nonpolar o-phase (Pbcn) ZrO2 (100) film with 6 layers of metal ions and vacuum on both sides, indexing cell 5.0 Å × 5.6 Å × 5.2 Å, H2O uptake of 2 per 29 Å² per side | one-shot HSE06 on r2SCAN+rVV10 orbitals and geometries (remark: not checked against measurements; the Pbcn crystal isn't quite a minimum; sensitive to the arrangement of H; the k-mesh can miss a band edge) | electron affinity (from the bulk band edge, mean of both faces): 0.65 eV
freestanding (112)-oriented tetragonal Hf0.5Zr0.5O2 (P42/nmc) thin film with a thickness of 8 cation layers, Miller indices referred to a 3.6 × 3.6 × 5.2 Å cell, alternating Hf and Zr planes, 3 HF adsorbed per 37 Å² cell on each surface | one-shot HSE06 on r2SCAN+rVV10 orbitals and geometries (remark: not checked against measurements; it may have no barrier to the lower form; sensitive to the arrangement of H; only metastable; the k-mesh can miss a band edge) | electron affinity (from the bulk band edge, mean of both faces): 2.53 eV
free-standing (-111) slab of monoclinic (P21/c) HfO2 with 10 cation layers, without adsorbed species | one-shot HSE06 on r2SCAN+rVV10 orbitals and geometries (remark: not checked against measurements; the k-mesh can miss a band edge) | electron affinity (from the bulk band edge, mean of both faces): 2.28 eV